Compound, Space group, System, Functional, net magnetic moment μ [μ_B/atom]
Tl4MnSnF12, R-3m, at 6 GPa, LAK, 0.17
CrCu₃, I4/mmm, cell parameters taken from CrAu₃, r²SCAN, 0.00
CrVHfN3, P3m1, -, WC, 0.37
Zr₄Ir₂Co, R3̄m, -, TM, 0.17
MnRhCoAl, P4̄2m, -, HSE, 1.29
Mn₄NiC₂As, P6̄m2, "(112̄0) biaxial strain, ε = -0.8%", r²SCAN, 1.36
Ni₈AgAu₃, P6̄m2, -, r²SCAN, 0.43
HfMoVTe₆, P3m1, -, rev-vdW-DF2, 0.14